GaGeO3 (P-31m) by MACE-MPA-0 (machine-learned potential) => Voigt–Reuss–Hill shear modulus 59.30 GPa, E_VRH 154.1 GPa, elastic stiffness coefficient c11 237.9 GPa, elastic stiffness coefficient c12 94.69 GPa, elastic stiffness coefficient c13 69.10 GPa, elastic stiffness coefficient c33 216.4 GPa